Calculated properties

Within HSE06, a V_O–H complex near the o-Hf0.5Zr0.5O2(100)/a-SiO2 interface (in orthorhombic Hf0.5Zr0.5O2, 0.7 Å from interface 1) (remark: one site in one model; the defect moves or rebonds away from this site; the passivant doesn't stay bonded at the defect; includes a wider rearrangement of the stack; its depth differs with its charge; not checked against measurements) is found to have a binding energy (positive if bound) relative to interstitial H 6.2 Å into the orthorhombic Hf0.5Zr0.5O2 (Fermi level at the VBM of orthorhombic Hf0.5Zr0.5O2) of 0.61 eV and a binding energy (positive if bound) relative to interstitial H 6.2 Å into the orthorhombic Hf0.5Zr0.5O2 (Fermi level at mid-gap of orthorhombic Hf0.5Zr0.5O2) of 0.61 eV.